Simulation summary

According to PBEsol on HSE06 geometries, a Co-for-Si substitution in 4H-SiC (4H, q = -1, S = 2, Si(h) site, approx. Cs symmetry) (remark: the ground state is unsure; not a gapped ground state in this method) has a net spin on all the C atoms of 1.19 electrons, a net spin on all the Co atoms of 2.44 electrons and a net spin on all the Si atoms of 0.36 electrons.